Task: estimate the r2SCAN meta-GGA result for monoclinic Ni5Pt2Cu2 (C2/m).
Answer: worst-axis ρ0λ 11.7 ×10⁻¹⁶ Ω m² and transport spin polarization 62 %